Simulation summary

| Formula | System | Functional | Remark | Energy relative to the antipolar Pbca phase [meV per formula unit] |
|---|---|---|---|---|
| Hf0.5Zr0.5O2 (Pbcn, SG 60) with silicon at 12.5% of cation sites | stress-free, one quasi-random Hf14Zr14Si4O64 cell | HSE06 on r²SCAN+rVV10 geometries | not checked against measurements | -75.5 |